First-principles data

r2SCAN run on C on Hf's site near the interface of monoclinic HfO2(001) on amorphous SiO2, 0.4 Å into the monoclinic HfO2 from interface 2, at a site bonded to 7 O (remark: one site in one model; a metastable level in HSE06; includes a wider rearrangement of the stack; its depth differs with its charge; the same calculation in HSE06 missed its lab check) finished: transition level above valence band of monoclinic HfO2 (-1/-2) = 2.69 eV